DFT results

Formula	Case	Method	Remark	Result
dissociation SiH₂I₂* → SiHI₂* + H* on the Ni-terminated δ-Ni₂Si(100) surface (axis setting b < a < c) precovered with 22.9 Ni atoms per nm²	slab area 1.05 × 10⁻¹⁴ cm² per cell	r2SCAN+rVV10//rev-vdW-DF2	the same calculation in rev-vdW-DF2 missed its lab check on clean surfaces' barriers; may include the slab's own magnetism; the saddle is mainly another motion than the bond's breaking; further bonds break past the saddle	energy of the transition state relative to the gas-phase reactant -1.51 eV
reaction Rh(MeCp)(chd)* → Rh(chd)* + (MeCp)* on Rh(100)	chd: 1,3-cyclohexadiene	r2SCAN+rVV10//rev-vdW-DF2	the same calculation in rev-vdW-DF2 missed its lab check; the path may rise further; only an estimate, as no saddle converged	energy of the transition state relative to the gas-phase reactant -1.97 eV
NH₃(ads) → NH₂(ads) + H(ads) on Me-amd-precovered (1.9 nm⁻²) Ru(0001)	1.59 nm² cell, Me-amd: N,N'-dimethylacetamidinate	optB88-vdW//rev-vdW-DF2	the same calculation in rev-vdW-DF2 missed its lab check on clean surfaces' barriers; any barrier to entering the layer is left out	energy of the transition state relative to the gas-phase reactant 0.26 eV
Ir(CH₂CHCH₂)(CO)₃* dissociation to Ir(CH₂CHCH)(CO)₃* + H* on CH₂CHCH₂/Ir(211) with 2.2 CH₂CHCH₂ species/nm²	slab area 1.82 × 10⁻¹⁴ cm² per cell	optB88-vdW//rev-vdW-DF2	the same calculation in rev-vdW-DF2 missed its lab check on clean surfaces' barriers	energy of the transition state relative to the gas-phase reactant -2.75 eV
AlCp(CH₃CH(CH₂)CH₃)2(ad) → Al(CH₃CH(CH₂)CH₃)2(ad) + Cp(ad) on RuAl(110) (Al/Ru-terminated)	-	r2SCAN+rVV10//rev-vdW-DF2	the same calculation in rev-vdW-DF2 missed its lab check; the slab's lower magnetic state isn't used	energy of the transition state relative to the gas-phase reactant -3.41 eV
elementary step NbCl₅* → NbCl₄* + Cl* on the Si-terminated (10-12) surface of NbSi₂ at a preadsorbed Si coverage of 13.7 nm⁻²	slab area 1.53 × 10⁻¹⁴ cm² per cell	RPBE//rev-vdW-DF2	the layer has a lower arrangement that the search missed; the surface itself rearranges	energy of the transition state relative to the gas-phase reactant -0.28 eV; energy of the transition state less that on the clean surface, both relative to the gas 0.24 eV
reaction Ni(tmeda)Cl2* → NiCl2* + tmeda* on Ni/Si-terminated NiSi(111) precovered with 2.6 H per nm²	1.54 nm² cell, tmeda: tetramethylethylenediamine	optB88-vdW//rev-vdW-DF2	the same calculation in rev-vdW-DF2 missed its lab check on clean surfaces' barriers; the path may rise further; any barrier to entering the layer is left out; only an estimate, as no saddle converged	energy of the transition state relative to the gas-phase reactant -1.68 eV
reaction Mo(CH2CHCH2)Cp(CO)2* → Mo(CH2CHCH)Cp(CO)2* + H* on Mo(110) precovered with 9.1 NH per nm²	slab area 1.75 × 10⁻¹⁴ cm² per cell	RPBE//rev-vdW-DF2	the layer has a lower arrangement that the search missed; the layer rearranges into a higher form than its reference, and a lower one may exist	energy of the transition state relative to the gas-phase reactant 1.65 eV
reaction NiCp(NO)* → Ni(cyclo[CCHCHCHCH])(NO)* + H* on Si-terminated NiSi2(111) precovered with 5.2 CH3 per nm²	slab area 1.15 × 10⁻¹⁴ cm² per cell	RPBE//rev-vdW-DF2	-	energy of the transition state relative to the gas-phase reactant 2.12 eV
reaction Co(acac)3* → Co(acac)2* + acac* on Co/Si-terminated CoSi(100) precovered with 5.1 Cl per nm²	1.56 nm² cell, acac: acetylacetonate	RPBE//rev-vdW-DF2	only an estimate, as no saddle converged	energy of the transition state relative to the gas-phase reactant 4.56 eV
reaction NiCp(NO)* → Ni(cyclo[CCHCHCHCH])(NO)* + H* on Al/Ni-terminated NiAl(110) precovered with 4.3 C2H5 per nm²	slab area 0.94 × 10⁻¹⁴ cm² per cell	rev-vdW-DF2	this method missed its lab check on clean surfaces' barriers; the barrier may be too high, as the path starts above the reactants' lowest state; the layer rearranges into a higher form than its reference, and a lower one may exist	energy of the transition state relative to the gas-phase reactant 0.11 eV; energy of the transition state less that on the clean surface, both relative to the gas 0.68 eV
surface reaction SiHCl₃* → SiCl₃* + H* on silicon-terminated tetragonal MoSi₂(112) precovered with 8.1 CO/nm²	slab area 1.24 × 10⁻¹⁴ cm² per cell	RPBE//rev-vdW-DF2	the layer has a lower arrangement that the search missed; the surface itself rearranges; counts from the reactant's rearranged layer; the top may be too high, as its layer is in a higher form than the reactant's; may include a further rebuilding of the surface; any barrier to entering the layer is left out; only an estimate, as no saddle converged	energy of the transition state relative to the gas-phase reactant 0.95 eV